{"compound": "a Si vacancy near the interface of SiO2 on 4H-SiC(11-20)", "system": "0.7 Å into the 4H-SiC from interface 1, at a site bonded to 3 C + 1 O", "method": "TASK", "remark": "one site in one model; a metastable level in HSE06; the defect moves or rebonds away from this site; includes a wider rearrangement of the stack; its rebonding leaves an atom further out short of a bond; the same calculation in HSE06 missed its lab check", "Fermi level above the 4H-SiC VBM at which charge states 0 and -1 have equal formation energy [eV]": 2.93, "Fermi level above the 4H-SiC VBM at which charge states -1 and -2 have equal formation energy [eV]": 2.07}